Crystal & Symmetry & Case & Method & Remark & Result \\
\hline
P63mc phase of AlN incorporating 3.0×10²¹ Ge atoms per cm³ in place of 6.25% of its Al atoms & - & regularly spaced neutral dopants, constrained to the pristine r2SCAN cell, no SO coupling & HSE06 on r2SCAN geometries & not checked against measurements; its carriers are neither clearly free nor bound & shift of the valence band maximum on doping, referenced to the host atomic cores -0.060 eV; spectral weight P$_{Km}$(k) of the valence band edge state 98 %; Ge character at the top of the valence band 1.0 %; energy of the minority-spin valence band edge relative to the majority-spin edge 0.056 eV \\
ZnO & No. 186 & Sn on Zn's site at the perfect basal screw dislocation, Burgers vector 1/3⟨11-20⟩, line along ⟨11-20⟩, core structure: shuffle set, in the middle of a six-membered ring, one defect per 12.9 Å of line & r²SCAN & not checked against measurements & bulk defect level (+2/+1) above E$_v$ 1.22 eV \\
bare W(110) slab & - & C atom (in C5H5; bonded to H and 2 C, and to W of the surface; C-C 1.47 to 1.49 Å, C-surface W 2.13 Å; one of 2 alike) of the adsorbed product of the step CoCp2 → Co(C5H5)* + C5H5*, coverage = 0.88/nm2 & r2SCAN on r2SCAN+rVV10 geometries & the product may have lower forms & ground-state Bader charge of C -0.25 e; C Bader charge (core-hole state, incl. hole charge) -1.20 e; increase in the adsorbate's Bader electron population with the core hole (an overestimate of the charge transfer) 0.89; range (max − min) of C 1s shifts over like atoms in the initial-state approximation 0.06 eV \\
α-cristobalite SiO2(101) with 4.9 NH2 per nm² & - & etch step (*O)SiF3 + H2O(g) → *OH + SiF3(OH)(g) (H2O breaking the last Si-O back bond; once the site has reacted with 2 HF), 1.63 nm² cell & r2SCAN+rVV10 & the surface is metastable, as it has a lower form & equilibrium length of the product's new O-H bond 0.97 angstrom \\
Si₂Ge≡Si• centre near the interface of SiO$_2$ on Si$_{0.75}$Ge$_{0.25}$(110) pseudomorphically strained to Si & - & 0.8 Å into the Si0.75Ge0.25 from interface 2, total charge +1, reaction: Si-H + H in a bond of the channel → bare Si + H2 & HSE06 + transition-state theory with a kT/h prefactor & one path at one site in one model; an end point may not be fully relaxed; more than one step, with one saddle converged; the reactants have a lower arrangement; this method missed its lab check & log10 of the forward rate constant (s⁻¹) from the ZPE-corrected barrier at 125 °C 5.6; log10 of the forward rate constant (s⁻¹) from the ZPE-corrected barrier at 400 °C 8.8 \\
m-HfO$_2$ & - & Mg–vacancy defect pair (Mg$_{\mathrm{Hf}}$–Va$_{\mathrm{O}}$), on O bonded to 4 Hf at 2.20 Å on average, magnetization 1 μB per cell at charge -1 and 0 μB per cell at charge -2, not the lowest-energy form at charge -1 & HSE06 + one-dimensional multiphonon theory & depends on where the coupling is taken; such values missed their lab check badly, and real capture can be far faster & electron-capture cross section of the -1 charge state at 300 K, direct multiphonon process 3.8e-18 cm²; electron-capture cross section of the -1 charge state at 150 K, direct multiphonon process 6.8e-19 cm²; electron-capture cross section of the -1 charge state at 450 K, direct multiphonon process 8.5e-18 cm²; electron capture coefficient C$_n$ at 300 K by direct multiphonon capture, initial charge state -1 3.5e-11 cm³/s; apparent activation energy for thermally activated electron capture, from σ$_n$(T) near 300 K, capture at charge -1 0.06 eV \\
Mo & No. 229 & H-H pair (interstitial H), pair at 3.14 Å in a cell of 108 lattice sites, no bridging host atoms, 4 Mo in the first shell of each H & r²SCAN & - & change in relaxation volume upon pair formation 0.0 Å³; maximum host-atom displacement 0.08 angstrom; partial charge on hydrogen from Bader analysis -0.53 e; nearest H–Mo separation 1.84 angstrom \\
In-site Sn with added F close to the a-HfO$_2$/a-In$_2$O$_3$ interface & - & 6.6 Å from interface 1 on the amorphous In$_2$O$_3$ side & r²SCAN & one site in one model; the glass itself may hold the carrier; the passivant doesn't stay bonded at the defect; includes a wider rearrangement of the stack; involves a charge at which the stack's own anions bond to each other; the same calculation in HSE06 missed its lab check & thermodynamic transition level ε(+2/0) relative to the valence band maximum of amorphous In$_2$O$_3$ 0.91 eV \\
single W adatom at an A step (with a square microfacet) of Rh(111) & - & - & transition-state theory on RPBE with PBEsol's prefactor & the same calculation in r2SCAN+rVV10 missed its lab check on barriers; the adatom is metastable, as it's lower once it enters or rearranges the surface & jump rate per path over the step edge to the lower terrace at 25 °C 7.3e-10 s⁻¹; jump rate per path over the step edge to the lower terrace at 100 °C 1.6e-05 s⁻¹; jump rate per path over the step edge to the lower terrace at 250 °C 1.4 s⁻¹; jump rate per path over the step edge to the lower terrace at 400 °C 780 s⁻¹ \\
otherwise clean Si$_{0.5}$Ge$_{0.5}$(001)-(2×1) coherently strained to Si (−2.0% strain) & - & reaction SiCl3* → SiCl2* + Cl* (decomposition of an adsorbed fragment; the group's Cl moves to a surface Si atom that is two bonds from its site, and its Si atom bonds to a surface Ge atom that is two bonds from its site) at the two atoms of one dimer (Si-SiCl3 and Si-Cl), surface cell area 2.36 nm² & rev-vdW-DF2//r2SCAN+rVV10 & r2SCAN+rVV10 missed its lab check on barriers; a state with two lone dangling bonds may have a lower, spin-polarized form; one random arrangement of the alloy & ΔE‡_rev 0.38 eV \\
zinc-blende GaAs & - & Rh at the Ga position (Rh$_{\mathrm{Ga}}$), total spin moment of 2 μB in the 0 charge state and 3 μB in the -1 charge state & r²SCAN & the spin is unsure; such energies were too low in their lab check & vertical optical emission energy, conduction band to defect, charge 0 before capture 0.26 eV; E$_{abs}$ for electron photoemission to the conduction band from q = -1 (vertical) 0.49 eV; vertical optical emission energy, defect to valence band, charge -1 before capture 0.46 eV; vertical valence-band-to-defect transition energy, initial charge 0 0.69 eV \\
amorphous In-Ga-Zn-O (In:Ga:Zn = 1:3:2) & - & O atom (bonded to 1 In, 1 Ga and 1 Zn; 2.93 Å from the defect) at an O vacancy holding one H (charge +1; as H on metal; the missing O was bonded to 2 In, 1 Ga and 1 Zn; nearest metals In at 2.0 Å, Zn at 2.1 Å, In at 2.4 Å, Ga at 3.0 Å and Ga at 3.3 Å) & r²SCAN & not checked against measurements; a learned potential made the glass; without the cell's charged background, about 0.2 eV higher per unit of positive charge; with the core hole its sign may differ & initial-state contribution to the O 1s binding energy shift from the average over O atoms in the defect-free film -0.09 eV; O 1s BE shift (initial state only, same atom, defective minus pristine) 0.26 eV \\
Ga$_2$O$_3$ in the amorphous phase & - & Ga atom (bonded to 4 O; 3.58 Å from the defect) at an O vacancy (charge +2; the missing O was bonded to 3 Ga; nearest metals Ga at 1.6 Å, Ga at 2.0 Å, Ga at 2.1 Å, Ga at 3.6 Å and Ga at 3.6 Å) & r²SCAN & not checked against measurements; a learned potential made the glass; includes a lasting rearrangement of the glass; without the cell's charged background, about 0.2 eV higher per unit of positive charge; with the core hole its sign may differ & initial-state contribution to the Ga 1s binding energy shift from the average over Ga atoms in the defect-free film 0.20 eV; Ga 1s BE shift (initial state only, same atom, defective minus pristine) -0.22 eV \\
aqueous cleavage of the Ga-O bond of Ga(OH)2(H2O)-OSn(OH)3 (a cluster model of an oxide of In, Ga, Zn or Sn, such as IGZO or ITO) by oxalic acid & - & explicit solvation by 3 further H2O, 1 mol dm⁻³ etchant, mechanism in which the metal first coordinates the new ligand & ωB97M-V/SMD//B3LYP-D4 & this method missed its lab check; includes the metal's uptake of water; the metal may hold too few waters; forms with a further bridge, which can be much lower, were left out & ΔG$_{PC}$ relative to isolated reactants (T = 25 °C) -122.4 kJ/mol \\
amorphous Al$_2$O$_3$ on ($\bar{2}$01) β-Ga$_2$O$_3$ & - & Al atom (bonded to 4 O at 1.85 to 1.93 Å; 1.7 Å from the defect's centre; 4.1 Å into the amorphous Al2O3 from the interface) at an O vacancy (charge 0; 4.4 Å into the amorphous Al2O3 from the interface) in a stack & PBEsol ΔSCF on HSE06 geometries & atoms' shifts narrowly missed their lab check; one small model of the interface; the glass has partly ordered; the frozen core made Al's shifts 12% off in test molecules & core-level shift (CLS) of Al 2p from its mean binding energy inside the pristine (defect-free) amorphous Al$_2$O$_3$ -0.83 eV; initial-state term of the Al 2p XPS chemical shift, measured from the mean peak position within the amorphous Al$_2$O$_3$ layer of the model without the defect 0.03 eV; ΔBE(Al 2p), final-state component, w.r.t. avg. BE inside defect-free a-Al$_2$O$_3$ -0.86 eV \\
adsorbate-free Pt(111) surface & - & ordered monolayer of the amine C8H19N (R-NH2 → RNH2*, R = octyl), 4.28 molecules/nm², 2 per cell & rev-vdW-DF2 & not checked against measurements & SAM formation energy per molecule vs the unfunctionalized surface and gas-phase precursor (negative if exothermic) -1.62 eV; monolayer formation energy per unit area from the uncoated surface and the gas (negative if favourable) -7.0 eV/nm²; work function Φ of the uncoated substrate 5.99 eV \\
GeS$_2$ glass & - & reaction Ge-S + NH3 → Ge-NH2 + H-S of one molecule with one Ge-S bond, in the product for a single 2.42 Å bond picked because its product lies low, with 2 S on the attacked Ge and 2 Ge on the leaving S at 89° to the bond & r2SCAN+rVV10 & a learned potential made the glass; other bonds change too; the search may have missed a lower form & Bader atomic charge Q of the attacked germanium centre 0.98 e; Bader charge of the leaving sulfur -0.32 e; QTAIM charge of the molecule's N atom -1.35 e; Bader charge of the transferred hydrogen -0.01 e \\
interstitial O near the interface of SiO2 on the polar faces of Al0.25Ga0.75N & - & 5.1 Å into the Al0.25Ga0.75N from interface 2, the N face, (000-1), of Al0.25Ga0.75N against SiO2, bonded to 2 Al + 2 Ga at charge +2, bonded to 3 Al at charge -2 & TASK & one site in one model; not converged with the cell's size; the same calculation in HSE06 missed its lab check & spacing of the (q/q−1) and (q+1/q) charge transition levels, U_eff = ε(q/q−1) − ε(q+1/q), at q = -1 -1.10 eV \\
Ti$_2$AlC & No. 194 & Bi diffusion by exchange with a vacancy, occupying the Al lattice site, associated with a missing Al atom & RPBE on r2SCAN geometries & not checked against measurements; activation energies built on it missed their lab check & in-plane migration barrier, (001) plane 0.83 eV; E$_{saddle}$,max (solute hops) − E$_{min}$ (solute–vacancy pair) 0.71 eV \\
amorphous oxide of Ga and Zn in the atomic ratio 1:2 & - & Ga atom (bonded to 5 O at 1.87 to 2.04 Å), no defects, quench #4 & r2SCAN with semicore states & such values missed their lab check; a learned potential made the glass & NQCC C_Q for Ga-71 -7.9 MHz \\
TaN & No. 189 & Sn at the N position (Sn$_{\mathrm{N}}$), Δμ$_i$ ≤ 0 and vacancy E$_f$ ≥ 0 as the only bounds on the rich limits, no limits from other compounds & RPBE on r2SCAN geometries & not checked against measurements; may not be converged with the cell's size & solution energy of Sn under Ta-rich conditions, relative to bulk Sn 8.59 eV; solution energy of Sn under N-rich conditions, relative to bulk Sn 10.56 eV \\
diamond cubic Si & No. 227 & Pt–F defect pair (Pt$_{\mathrm{Si}}$–F$_{\mathrm{i}}$), net magnetization 0 μB (q = +1), 1 μB (q = 0), metastable geometry for q = 0 & r²SCAN & it has rearranged away from the named sites & total mass-weighted distortion ΔQ (+1/0) 1.59 amu^½ Å; maximum displacement of any atom between the q = +1 and q = 0 geometries 0.09 angstrom \\
reaction AlCl3* → AlCl2* + Cl* on Al-terminated γ-TiAl(110) precovered with 19.0 Ti per nm² & - & 1.37 nm² surface supercell & RPBE//rev-vdW-DF2 & no saddle, as the path falls straight to the products; a reactant or product has no intact minimum; further bonds break past the saddle & energy of the highest point on the proposed path relative to the gas-phase reactant -3.78 eV \\
GaAs (F-43m) with Tl on 1.56% of the Ga sites (3.4×10²⁰ cm⁻³) & - & periodic array of neutral dopants, at the undoped r2SCAN lattice, no spin-orbit coupling & r²SCAN & the same calculation in HSE06 missed its lab check & theoretical doping-induced band gap change between the host-like band edges -0.021 eV \\
missing N atom near the interface of an Al$_2$SiO$_5$ film on GaN(0001) & - & 1.5 Å inside GaN from interface 1, Al$_2$SiO$_5$/GaN on the (0001) Ga face & r²SCAN & one site in one model; a metastable level in HSE06; the same calculation in HSE06 missed its lab check & defect transition level (0/-1) above E$_V$ of GaN 2.19 eV \\
ScAl$_7$N$_8$ & No. 8 & Au at the Sc position (Au$_{\mathrm{Sc}}$), ordered phase of the alloy & HSE06 & spin-orbit coupling matters here, and is left out; less sure for a partly filled d or f shell; the host's gap may be too narrow & (0/1+) CTL above the VBM 1.47 eV; (0/1+) CTL below the CBM 3.87 eV; (1-/0) CTL above the VBM 2.27 eV; (1-/0) CTL below the CBM 3.08 eV; (2-/1-) CTL above the VBM 2.80 eV; (2-/1-) CTL below the CBM 2.55 eV \\
amorphous Ga-Zn oxide (Ga:Zn = 2:1) & - & O atom (of a hydroxyl; neighbours Ga at 1.93 Å (which has 4 O), Ga at 1.95 Å (4 O); H at 0.973 Å; 0.97 Å from the defect) at an O vacancy with two H 3.4 and 5.8 Å away (charge +2; as one H on metal and a hydroxyl; the missing O was bonded to 2 Ga and 1 Zn; the metals nearest to the vacant site are Ga at 1.7 Å, Ga at 2.0 Å, Zn at 2.2 Å, Ga at 3.3 Å and Zn at 3.4 Å) & LAK on r2SCAN geometries & such values missed their lab check; a learned potential made the glass; includes a lasting rearrangement of the glass & ¹⁷O NMR quadrupolar coupling parameter C_Q 6.97 MHz; quadrupole asymmetry parameter η 0.88 \\
Ni$_3$Si & No. 221 & Fe at the Ni position (Fe$_{\mathrm{Ni}}$), Δμ$_i$ ≤ 0 and vacancy E$_f$ ≥ 0 as the only bounds on the rich limits, no limits from other compounds & r²SCAN & not checked against measurements & solution energy of Fe under Ni-rich conditions, relative to bulk Fe 0.54 eV; solution energy of Fe under Si-rich conditions, relative to bulk Fe -0.04 eV \\
rutile SnO2 & P42/mnm & Nb on Sn's site next to a vacancy of Sn, in the lowest form on its migration path & PBEsol & not checked against measurements & lowest principal elastic dipole moment at charge -3 and E$_F$ = E$_v$ (positive sign: defect expands the lattice) 3.4 eV; intermediate principal component of the defect elastic dipole in charge state -3, Fermi energy at the valence-band maximum, positive for a defect that expands the host 9.0 eV; P$_1$ in the -3 charge state for E$_F$ = E$_v$ (elastic dipole principal values ordered P$_1$ ≥ P$_2$ ≥ P$_3$, positive for dilatation of the crystal) 9.8 eV \\
bare AlN(10-10) & - & F atom (bonded to B) of intact adsorbed BF3, coverage 1.08 per nm² & r2SCAN+rVV10 & at best metastable, as a reacted form is lower; a bond of the surface opens & interatomic distance between bonded F and B atoms 1.33 angstrom; vertical distance above the highest heavy atom of the adsorbate-free surface 2.1 angstrom \\
unmodified ZrO$_2$($\bar{1}$11) in the monoclinic phase & - & ordered monolayer of the alcohol C10H5F17O (R-OH → RO* + H*, R = 1H,1H,2H,2H-perfluorodecyl, H* on a surface anion) & r2SCAN+rVV10 on rev-vdW-DF2 geometries & not checked against measurements; a small difference, which magnifies errors; at one density or more, protons moved, so the layer isn't quite the equation's product & grafting energy per additional molecule between grafting densities of 2.25 and 3.38 nm⁻² (negative = favourable) -1.8 eV \\
TiBr$_4$* + SiH$_3$* → TiBr$_3$* + SiH$_3$Br* on Si/Ti-terminated C54-phase TiSi$_2$(131), indexed in the a < b < c setting & - & - & harmonic transition-state theory on r2SCAN+rVV10//rev-vdW-DF2 & the same calculation in rev-vdW-DF2 missed its lab check on barriers; a lower path, on which other bonds change too, may exist & 200 °C forward rate constant per site at unit coverages, log10(k/s⁻¹) -0.8; 300 °C forward rate constant per site at unit coverages, log10(k/s⁻¹) 1.6; 400 °C forward rate constant per site at unit coverages, log10(k/s⁻¹) 3.3; common logarithm of the rate constant of the back reaction in s⁻¹ per site, at 300 °C and unit coverages 4.2 \\